Computed values

When migration of the Si_Ti–v_Ti pair in hexagonal close-packed titanium (path: the lowest for long-range travel within one plane) is calculated with DFT-PBEsol, the migration barrier is 1.13 eV.
When F on O's site in amorphous In-Ga-Zn oxide (In:Ga:Zn = 5:1:3) (Fermi level at the conduction band minimum, against ½F2 and ½O2) is calculated with HISS (remark: a learned potential made the glass; not checked against measurements; some sites trap no further electrons), the standard deviation over sites of the formation energy (charge +1) is 0.47 eV.
When the splitting of a free ZrOI2 molecule into neutral ZrOI and I fragments is calculated with r²SCAN-D4//ωB97X-D3(BJ) (remark: not checked against measurements), the bond dissociation energy at 0 K is 3.59 eV.
We ran PBE0-D3(BJ) on gaseous TeCl(OMe) and found that its dipole moment is 1.90 D, its HOMO energy is -6.36 eV, its calculated HOMO-LUMO gap is 4.11 eV, its zero-point energy is 112.3 kJ/mol, its standard entropy at 298 K is 344 J/(mol K) and its harmonic wavenumber of the strongest infrared band is 1068 cm-1.
When gaseous La(OMe)⁻ (doublet, anion of: methoxolanthanum) is calculated with ωB97X-D3(BJ), the zero-point energy is 1.090 eV, the lowest harmonic wavenumber is 93 cm-1 and the highest harmonic wavenumber is 3006 cm-1.
We ran hybrid DFT (HSE06) on a vacancy of Al in α-Al2O3 [R-3c] (net spin 3 μB at charge 0 and 2 μB at charge -1) (remark: the spin is unsure; such values missed their lab check) and found that its relaxation energy (charge 0, from the geometry of charge -1) is 1.12 eV, its Huang Rhys factor (charge 0, from the geometry of charge -1) is 16, its effective phonon energy (charge 0, along the 0/-1 configuration coordinate) is 60 meV, its relaxation energy (charge -1, from the geometry of charge 0) is 1.05 eV, its Huang Rhys factor (charge -1, from the geometry of charge 0) is 14 and its effective phonon energy (charge -1, along the 0/-1 configuration coordinate) is 61 meV.
We ran harmonic transition-state theory on rev-vdW-DF2 on the elementary step N(CH3)3* → CH3N(CH2)CH3* + H* at the Al/Co-terminated (110) surface of CoAl (remark: this method missed its lab check on barriers) and found that its log10 of the forward rate constant in s⁻¹ (200 °C) is 7.8, its log10 of the forward rate constant in s⁻¹ (300 °C) is 8.6, its log10 of the forward rate constant in s⁻¹ (400 °C) is 9.2, its log10 of the backward rate constant in s⁻¹ (300 °C, per site at unit coverages) is 3.8 and its log10 of the reaction probability per collision from the gas (300 °C) is -0.6.
We ran ωB97M-V//ωB97X-D3(BJ) on the reactant complex of the gas-phase reaction Si(CH3)3(N(CH3)2) + C6H5OH → Si(CH3)3(OC6H5) + HN(CH3)2 (singlet; second reactant: a molecular model of a phenolic hydroxyl; surface modeled: an oxidised carbon mask, or a resist) (remark: not checked against measurements) and found that its enthalpy at 298 K relative to the separated reactants is -38.9 kJ/mol.
When an intermediate species in the vapor-phase ligand exchange of TaCl5 with BH3 producing TaHCl4 and BH2Cl (singlet state, after bond formation but before bond cleavage) is calculated with PBE0-D3(BJ)//ωB97X-D3(BJ) (remark: not checked against measurements), the enthalpy at 298 K relative to the separated reactants is -84.3 kJ/mol.
We ran HSE06 (relaxed in HSE06) on O interstitial in amorphous In-Ga-Zn-O (In:Ga:Zn = 2:1:3) (at a site where it rests at charge 0 as a peroxide ion, with O bonded to Zn at 1.95 Å, Zn at 2.13 Å, In at 2.24 Å, and O bonded to Zn at 2.02 Å, Ga at 2.16 Å, Zn at 2.47 Å, Fermi level at the conduction band minimum, against ½O2) (remark: a learned potential made the glass; not checked against measurements, and a related check on crystals missed; one site in one model) and found that its formation energy (charge 0) is 0.81 eV.
When an adlayer of Cp on Si-terminated tetragonal WSi2(112) (supercell area of 1.24 nm²) is calculated with rev-vdW-DF2, the work function (3.2 per nm²) is 4.46 eV, the mean Bader charge per adsorbate (3.2 per nm²) is -0.60 e, the work function (4.0 per nm²) is 4.50 eV, the mean Bader charge per adsorbate (4.0 per nm²) is -0.62 e, the work function (4.8 per nm²) is 4.38 eV and the mean Bader charge per adsorbate (4.8 per nm²) is -0.62 e.
When the reaction O(surface) + 2 HF(g) → 2 F(surface) + H2O(g) on surface of amorphous InGaZnO4, initially clean, on which O atoms at an areal density of 1.7 nm⁻² have each been replaced with 2 F (1.16 nm² supercell) is calculated with HSE06//r²SCAN+rVV10 (remark: not checked against measurements; one patch of a glass that a learned potential made), the mean reaction energy (from zero up to this coverage) is -1.82 eV and the mean reaction energy (from 0.9 per nm² up to this coverage) is -1.97 eV.
When the reaction Zn(CO)* + CO(g) → Zn(CO)2* at a top Zn atom (originally bonded to 5 F) on ZnF2(110) (1.65 nm² cell) is calculated with RPBE//r²SCAN+rVV10 (remark: not checked against measurements; a state may be metastable), the reaction energy of the ligand's uptake is 0.84 eV.
When the etch step (*O)3Hf(OH) + HF(g) → (*O)3HfF + H2O(g) (HF replacing OH; Hf in place of the reacting Si atom) on hydroxylated α-cristobalite SiO2(101) (4.9 OH/nm², single silanols) (cell area 1.63 nm²) is calculated with HSE06-D3(BJ)//r²SCAN+rVV10 with a ωB97M-V cluster correction (remark: r2SCAN+rVV10 missed its lab check on barriers; a barrierless path may exist; a higher saddle may lie on the way; the saddle covers only a later part of the step), the activation barrier (from the start of the path) is 0.46 eV, the transition-state energy (relative to the separated reactants) is -1.13 eV and the overall barrier (largest rise from any state to a later one, desorption included) is 1.10 eV.
When a polar o-phase (Pca21) Hf0.5Zr0.5O2 (001) film with 4 layers of metal ions and vacuum on both sides (spontaneous polarization along c, Hf/Zr/Hf/Zr plane sequence, 1 OH⁻/26 Å² added to the + face, 1 H⁺/26 Å² to the − face) is calculated with LDA on r²SCAN+rVV10 geometries (remark: not checked against measurements), the surface energy (mean of both faces, relative to the crystal and free H2O at 0 K) is 1.3 J/m², the energy relative to the bulk monoclinic (P21/c) phase and free H2O at 0 K is 573.8 meV per cation and the energy of the crystal that it was cut from relative to the bulk monoclinic (P21/c) phase is 43.9 meV per cation.
We ran ωB97M-V/C-PCM//B3LYP-D4 on the hydrolysis of the Ge–H bond in the germanium cluster model GeH2(GeH3)–H in aqueous solution (direct mechanism in pure water, no adduct, 3 extra explicit H2O) (remark: this method missed its lab check) and found that its Gibbs energy of the reactant complex relative to the separated reactants (25 °C) is 33.4 kJ/mol, its Gibbs energy of the transition state relative to the separated reactants (Ge-O forms, Ge-H breaks and 4 H transfers, 25 °C) is 200.4 kJ/mol and its Gibbs energy of the product complex relative to the separated reactants (25 °C) is 27.4 kJ/mol.